First-principles data

1. Si, vanadium interstitial, total magnetic moment 4 μB for q = +1 and 5 μB for q = 0: DD-r2SCAN + one-dimensional multiphonon theory with HSE06 coupling (remark: the spin is unsure; this level is far from its measurements; other routes probably dominate; such values missed their lab check badly, and real capture can be far faster) electron capture cross-section σ<sub>n</sub> at room temperature via direct multiphonon emission, defect charge q = +1 before capture 2.9e-19 cm²
2. monoclinic HfO<sub>2</sub> in P2<sub>1</sub>/c, titanium substituting for hafnium, total magnetic moment 0 μB for q = 0 and 1 μB for q = -1: HISS + one-dimensional multiphonon theory with HSE06 coupling (remark: such values missed their lab check badly, and real capture can be far faster) electron capture cross-section σ<sub>n</sub> at room temperature via direct multiphonon emission, defect charge q = 0 before capture 1.3e-18 cm²